First-principles data

Task: estimate the r²SCAN+D3(BJ) result for triclinic C18H14O2Se2 in P-1 ((010)-plane biaxial strain: -1.5%).
Answer: V/N 10.4 Å³/atom